First-principles data

Formula, Symmetry, System, Functional, Result
CuBSeS, Cc, (20-1) surface, DFT-r2SCAN, specific surface energy 0.32 J/m^2
silicon ditelluride (SiTe2), P2_1/c, -, r²SCAN+rVV10, compression modulus 15 GPa
NaIrF6, R-3, -, DFT-r2SCAN, ΔEf -2.08 eV/atom
SrPd2As2, I4/mmm, -, r²SCAN+rVV10, compression modulus 95 GPa
MgBeO2, P3_121, -, DFT-r2SCAN, ΔEf -2.83 eV/atom
NiRu3Ga4, Pmmm, "(112) surface, no spin", DFT-r2SCAN, vacuum work function 4.77 eV
Fe4Ni5Zn, Pmmm, -, DFT-r2SCAN, density 8.57 g/cc; energy above the convex hull of competing phases 20 meV per atom; E_coh 4.45 eV/atom; DOS at the Fermi level 0.51 per eV per atom
BaSI, C2/m, -, the RPA on formation and cohesion (on r²SCAN's orbitals), atomisation energy per atom within the random phase approximation (RPA) 3.78 eV/atom; energy of formation from the elements within the RPA -1.88 eV/atom